Calculated properties

HfNbCSn in P-3m1, (11-20) surface, 6.5 Å film
functional: HSE06 hybrid DFT
remark: doubtful: it includes the strain energy of another functional's geometry
specific surface energy: 2.2 J m-2

LuPtSn in P-62m, (10-10) surface, 19.1 Å film
functional: HSE06 hybrid DFT
remark: doubtful: it includes the strain energy of another functional's geometry
specific surface energy: 1.5 J m-2

NbW4Mo in P3m1, (11-20) surface, 6.7 Å film
functional: r2SCAN meta-GGA
specific surface energy: 3.4 J m-2

(110)-oriented La₄As₂TeS surface in Imma, 15.3 Å thin film
functional: BLYP
remark: doubtful: it includes the strain energy of another functional's geometry
specific surface energy: 0.4 J m-2

(100)-oriented Ni₆SnTe₂ surface in I4mm, 7.5 Å thin film
functional: HSE06 hybrid DFT
remark: doubtful: it includes the strain energy of another functional's geometry
specific surface energy: 1.2 J m-2

(100)-oriented ordered Cd₀.₄Zn₀.₆S surface in C2, 8.8 Å thin film
functional: r2SCAN meta-GGA
specific surface energy: 0.9 J m-2

(11-20)-oriented AuSb surface in R-3m, 6.1 Å thin film
functional: rev-vdW-DF2
remark: doubtful: it includes the strain energy of another functional's geometry
specific surface energy: 0.8 J m-2

Sr2CaAu2 in P4/mbm, (101) surface, 11.8 Å film
functional: r2SCAN meta-GGA
remark: doubtful: it includes the strain energy of another functional's geometry
specific surface energy: 0.7 J m-2

Ag3AuS2 in Ibam, (010) surface, 6.3 Å film
functional: DFT (PBEsol)
specific surface energy: 0.3 J m-2

(111)-oriented La₆In₂N surface in Fm-3m, 11.6 Å thin film
functional: PET-OMat-S (machine-learned potential)
specific surface energy: 0.5 J m-2

VRh3Ga2 in P4/mmm, (110) surface, 8.0 Å film
functional: HSE12s
remark: doubtful: it includes the strain energy of another functional's geometry
specific surface energy: 1.8 J m-2

(010)-oriented LaCuO₃ surface in Pbcm, 19.0 Å thin film
functional: vdW-DF3-opt1
remark: doubtful: it includes the strain energy of another functional's geometry
specific surface energy: 1.2 J m-2

(110)-oriented ordered Hf₀.₅Ti₁.₅Cu surface in P4mm, 6.3 Å thin film
functional: r2SCAN+SOC
remark: doubtful: it includes the strain energy of another functional's geometry
specific surface energy: 2.1 J m-2

(11-20)-oriented Ba₂SnTe₃ surface in P-3m1, 9.5 Å thin film
functional: MACE-MPA-0 (machine-learned potential)
specific surface energy: 0.3 J m-2

(001)-oriented NdP₅ surface in P2₁/m, 10.4 Å thin film
functional: PBEsol+SOC
remark: doubtful: the result may owe much to the strain of another method's geometry
specific surface energy: 1.0 J m-2

Ti4VPd3 in P4/mmm, (110) surface, 4.1 Å film
functional: PET-OMat-S (machine-learned potential)
specific surface energy: 1.7 J m-2